| crystal | space group | case | theory | cell volume per atom [Å^3/atom] |
|---|---|---|---|---|
| cubic Au<sub>2</sub>Si | #225 | - | TM | 17.5 |
| orthorhombic NaRb<sub>3</sub>I<sub>4</sub> | #65 | - | PET-OMat-S (machine-learned potential) | 48.1 |
| orthorhombic PbPtAl<sub>2</sub>Sr | #42 | - | r²SCAN | 22.9 |
| Cd4HgTe5 | R3m | - | BEEF-vdW | 37.5 |
| tetragonal BiCa<sub>4</sub>TeSBr | #119 | - | GGA-PBEsol | 28.8 |
| tetragonal AgRh<sub>2</sub>Ti<sub>3</sub> | #123 | - | r2SCAN+rVV10 | 15.5 |
| tetragonal Ga<sub>3</sub>AgBa | #107 | +1.6% isotropic strain within the (001) plane | OFR2 | 22.7 |
| monoclinic Hg<sub>2</sub>Te<sub>2</sub>Se<sub>3</sub>S | #8 | - | rVV10 | 28.1 |